Simulation summary

compound & symmetry & method & ΔE$_{f}$ [eV per atom] & observed \\
\hline
cesium triiodide & I4/mmm & DFT-LDA & -1.06 & CsI3 (orthorhombic, Pnma): formation enthalpy = -361 kJ/mol \\